Computed values

HSE06 ΔSCF on r2SCAN+rVV10 geometries run on dried a-SiO₂ slab with a free OH coverage of 1.4 nm⁻² and strained Si exposed at the surface, S atom (in CH3O3S; bonded to 3 O and C) of reacted MeSO3H (split into CH3O3S (on Si) and H (on O)), 0.69 nm⁻² coverage (remark: not checked against measurements; one small patch, and a learned potential made the glass; the surface is metastable, as it has a lower form; other products may be lower) finished: ΔEB(S 2p3/2) relative to gas-phase MeSO3H (S bound to 3 O and C) = 0.05 eV